| Crystal | Space group | System | Functional | Result |
|---|---|---|---|---|
| NiGaSi | F-43m | (111) surface, sites: 2 | the study of adsorption in the RPA (on RPBE's orbitals and structures) | ΔE_RPA (top − best non-top site) for H adsorption -0.30 eV |
| ordered PtGe0.5Si0.5 (001) surface | P2_1/m | sites: 2 | the study of adsorption in the RPA (on RPBE's orbitals and structures) | ΔE_RPA (top − best non-top site) for H adsorption -0.30 eV |
| Ca2PdAu (110) surface | P4/mmm | sites: 2 | the study of adsorption in the RPA (on RPBE's orbitals and structures) | ΔE_RPA (top − best non-top site) for H adsorption 0.18 eV |
| Mg2HfPd2 (001) surface | I4/mmm | sites: 2 | the study of adsorption in the RPA (on RPBE's orbitals and structures) | ΔE_RPA (top − best non-top site) for H adsorption 0.34 eV; RPA energy of atop CO relative to its most stable non-atop site 0.26 eV |
| Ru3Pt2 (0001) surface | R3m | sites: 2 | the study of adsorption in the RPA (on RPBE's orbitals and structures) | ΔE_RPA (top − best non-top site) for H adsorption -0.03 eV; RPA energy of atop CO relative to its most stable non-atop site -0.29 eV |
| Mg3Pd4Sb | Im-3m | (110) surface, sites: 2 | the study of adsorption in the RPA (on RPBE's orbitals and structures) | ΔE_RPA (top − best non-top site) for H adsorption -0.01 eV; RPA energy of atop CO relative to its most stable non-atop site -0.24 eV |
| PtTl (11-20) surface | P6_3/mmc | sites: 2 | the study of adsorption in the RPA (on RPBE's orbitals and structures) | ΔE_RPA (top − best non-top site) for H adsorption 0.69 eV |
| Ni3Ga2GeSi3 (011) surface | Cm | - | the study of adsorption in the RPA (on RPBE's orbitals and structures) | ΔE_RPA (top − best non-top site) for H adsorption 0.00 eV |
| RuPdCu (0001) surface | R-3m | sites: 2 | the study of adsorption in the RPA (on RPBE's orbitals and structures) | ΔE_RPA (top − best non-top site) for H adsorption 0.47 eV; RPA energy of atop CO relative to its most stable non-atop site 0.12 eV |